Calculated properties

- ordered HgS<sub>0.5</sub>Te<sub>0.5</sub> in I-42d, tetragonal: Stillinger-Weber (force field) shear modulus (VRH average) 16.74 GPa, E<sub>VRH</sub> 45.35 GPa, C11 69.30 GPa, C12 45.45 GPa, C13 42.70 GPa, C33 67.49 GPa
- Fe<sub>3</sub>MnNi<sub>8</sub> in C2/m, monoclinic: MEAM (force field) shear modulus (VRH average) 80.62 GPa, E<sub>VRH</sub> 210.3 GPa, polycrystalline Poisson's ratio ν (Hill average) 0.304, polycrystalline longitudinal elastic wave velocity v<sub>l</sub> 5.826 km s⁻¹, v<sub>t</sub> (polycrystal) 3.091 km s⁻¹, elastic-constant Debye temperature T<sub>D</sub> 457.6 K
- CuAl3As2Te2 in P-4m2: PET-OMat-S (machine-learned potential) shear modulus (VRH average) 30.84 GPa, E<sub>VRH</sub> 78.66 GPa, C11 105.2 GPa, C12 26.57 GPa, C13 43.98 GPa, C33 86.39 GPa
- Co<sub>4</sub>AgPd in P4/mmm, tetragonal: EAM (force field) shear modulus (VRH average) 54.71 GPa, E<sub>VRH</sub> 147.7 GPa, C11 254.1 GPa, C12 97.76 GPa, C13 147.3 GPa, C33 187.6 GPa